DFT results

With PBEsol, we obtain for LiAlSn2O6 (space group R3) an arithmetic mean of the Voigt and Reuss shear moduli of 89.82 GPa, a Hill Young's modulus E_H of 222.4 GPa, an elastic stiffness constant C11 of 283.6 GPa, an elastic stiffness constant C12 of 101.6 GPa, an elastic stiffness constant C13 of 69.95 GPa and an elastic stiffness constant C33 of 233.7 GPa.